First-principles data

crystal & symmetry & functional & remark & B/G ratio & speed of sound (longitudinal) [km/s] & transverse wave speed c_T [km/s] & average sound speed v_avg [km/s] & θ_Debye [K] & minimum phonon thermal conductivity [W/mK] \\
\hline
TaCoB3 & Cmcm & r2SCAN meta-GGA & metallic, and in good metals electrons carry most of the heat & 1.47 & 7.55 & 4.51 & 4.99 & 725 & 2.2 \\
Sc2MnRh3 & P-3m1, no. 164 & r2SCAN meta-GGA & metallic, and in good metals electrons carry most of the heat & 2.21 & 5.60 & 2.98 & 3.33 & 396 & 1.0 \\
Ba2MoF7 & P1, no. 1 & r²SCAN+U & - & 2.57 & 4.05 & 2.05 & 2.30 & 270 & 0.71 \\
Ca2Ir3Al & R-3m, no. 166 & r2SCAN meta-GGA & metallic, and in good metals electrons carry most of the heat & 2.63 & 4.54 & 2.28 & 2.56 & 292 & 0.74 \\
MgCrP4O12 & C2/c, no. 15 & r²SCAN+U & - & 1.74 & 6.32 & 3.61 & 4.01 & 520 & 1.4 \\
Sr5AgIn4 & P4/mmm, no. 123 & r2SCAN meta-GGA & metallic, and in good metals electrons carry most of the heat & 1.69 & 3.29 & 1.89 & 2.10 & 195 & 0.38 \\
YScAg2 & Fm-3m, no. 225 & r2SCAN meta-GGA & metallic, and in good metals electrons carry most of the heat & 2.95 & 4.17 & 2.01 & 2.26 & 241 & 0.58 \\
Sc4HfAl2 & R-3m & r2SCAN meta-GGA & metallic, and in good metals electrons carry most of the heat & 1.90 & 5.17 & 2.87 & 3.20 & 343 & 0.79 \\
CuRuF7 & Imma & r2SCAN meta-GGA & - & 1.53 & 3.12 & 1.84 & 2.04 & 248 & 0.63 \\
Ni4Sn3Sb & Pmm2, no. 25 & r2SCAN meta-GGA & metallic, and in good metals electrons carry most of the heat & 2.16 & 4.86 & 2.60 & 2.91 & 337 & 0.85 \\
Ti2Ir5Si & Pbam & r2SCAN meta-GGA & metallic, and in good metals electrons carry most of the heat & 1.95 & 5.56 & 3.07 & 3.42 & 422 & 1.1 \\
Fe2Pt & Immm, no. 71 & r2SCAN meta-GGA & metallic, and in good metals electrons carry most of the heat & 2.91 & 4.76 & 2.31 & 2.60 & 326 & 0.93 \\